First-principles data

GGA-PBE run on YGaN2 [No. 156] (remark: doubtful) finished: hole effective mass m_h* harmonically averaged over directions = 1.738 m_e
GGA-PBEsol run on fcc NbH2, -1.2% uniaxial strain along [001] finished: electron-phonon resistivity at 300 K = 11.3 μΩ cm
r²SCAN run on WNb3 [No. 123] finished: Debye temperature Θ_D from the average sound velocity = 227.8 K
DFT-LDA run on rock-salt CdTe finished: electronic density of states near the Fermi level (within about 0.2 eV) = 0.451 states/eV per atom, mean Fermi velocity ⟨v_F⟩ = 6.022 10⁵ m/s
GGA-PBE run on LiPt [No. 187] finished: electronic density of states near the Fermi level (within about 0.2 eV) = 0.317 states/eV per atom, mean Fermi velocity ⟨v_F⟩ = 8.567 10⁵ m/s
revPBE run on AlBNAs [No. 160], -2% biaxial strain in the (0001) plane (remark: doubtful: so small a gap may close between the k-points) finished: calculated electronic band gap = 0.10 eV
WC run on wurtzite MgS finished: B_0 = 55 GPa; vs expt.: MgS (Fm-3m): bulk modulus 78.9 GPa
GGA-PBE run on Fe3Ag [No. 221] (remark: doubtful: it includes the strain energy of another functional's geometry) finished: ΔH_mix from the Fm-3m end members Ag and Fe = 230.3 meV/atom